DFT results

PET-OMAD-S (machine-learned potential) run on PbCaNa2Br6 in R3 finished: elastic constant C44 = 9.15 GPa, Poisson's ratio (Hill average) = 0.344, longitudinal speed of sound in a polycrystal = 2.735 km/s, transverse speed of sound in a polycrystal = 1.332 km/s, elastic Debye temperature = 140.8 K
MACE-MPA-0 (machine-learned potential) run on SnTi2O6 in P-31m finished: elastic constant C44 = 107.2 GPa, Poisson's ratio (Hill average) = 0.282, longitudinal speed of sound in a polycrystal = 8.007 km/s, transverse speed of sound in a polycrystal = 4.410 km/s, elastic Debye temperature = 654.6 K